DFT results

Calculations on one Ti atom replacing one Si atom at the (3,1)-type single Shockley SF on (0001) in silicon carbide (SiC) (space group P6_3mc) (polytype 4H, Zhdanov sequence running towards the Si face, q = 0, referenced to its cubic (k) site in the bulk) with PBEsol on rescaled r2SCAN geometries (VASP) (remark: not checked against measurements) yield a relative energy of the site in a cubic-stacked layer 0.9 Å from the fault centre towards the anion-terminated face of 0.075 eV, a relative energy of the site with local hexagonal stacking 1.6 Å from the fault midplane on the cation-face side of 0.063 eV and a relative energy of the site with local hexagonal stacking 4.1 Å from the fault midplane on the cation-face side of -0.008 eV.